First-principles data

Q: What does r2SCAN+rVV10 give for Bi$_3$B$_5$O$_{12}$ in Pnma, No. 62?
A: The ΔE$_f$ is -2.2 eV atom⁻¹.

Task: estimate the DFT-r2SCAN result for MgIn$_2$GeN$_4$ in I$\bar{4}$2m, No. 121.
Answer: ΔE$_f$ -0.4 eV atom⁻¹

Q: What does r2SCAN+rVV10 give for CoPt3 in Pm-3m?
A: The ΔE$_f$ is -0.1 eV atom⁻¹.

Task: estimate the DFT-r2SCAN result for NaBa$_3$TaO$_6$ in R$\bar{3}$c, No. 167.
Answer: ΔE$_f$ -3.0 eV atom⁻¹